Calculated properties

Task: estimate the BLYP result for a P dopant on a S site (site 3 of 5) in Cd5ZnS5Te [Cm] (sublattice concentration 1/15).
Answer: calculated widest gap near the Fermi level 0.578 eV and calculated gap between filled and empty levels 0.000 eV

Q: What does HSE06+D3(BJ) give for a neutral vacant Te site (site 6 of 6) in BiInSb2Te6 [P1] (supercell of 30 atoms)?
A: The calculated widest gap near the Fermi level is 0.405 eV and the calculated gap between filled and empty levels is 0.405 eV.

Task: estimate the HSE06 result for KMgTlSiTe4 [I222].
Answer: calculated widest gap near the Fermi level 2.291 eV and calculated gap between filled and empty levels 2.291 eV

Q: What does r2SCAN give for a neutral vacant Hg site (site 3 of 3) in CdHg3Zn3Te7 [R3m] (supercell of 42 atoms)?
A: The calculated widest gap near the Fermi level is 0.366 eV and the calculated gap between filled and empty levels is 0.000 eV.

Q: What does r2SCAN+D4 give for a neutral vacant Bi site in Cs5CuBi2 [R-3m] (supercell of 32 atoms)?
A: The calculated widest gap near the Fermi level is 0.415 eV and the calculated gap between filled and empty levels is 0.041 eV.

Task: estimate the PBEsol result for SnS2 [I4_1/amd].
Answer: calculated widest gap near the Fermi level 1.059 eV and calculated gap between filled and empty levels 1.059 eV
In experiments on SnS2 (P-3m1), the band gap is 2.17 eV.

Task: estimate the r2SCAN result for a neutral Al vacancy (site 2 of 6) in YInAl6N8 [Pm] (32-atom cell).
Answer: calculated widest gap near the Fermi level 0.680 eV and calculated gap between filled and empty levels 0.448 eV

Q: What does HSE06 give for neutral antisite Cd on the Pb sublattice in PbCdSnS3 [P3m1] (supercell of 24 atoms)?
A: The calculated widest gap near the Fermi level is 0.737 eV and the calculated gap between filled and empty levels is 0.737 eV.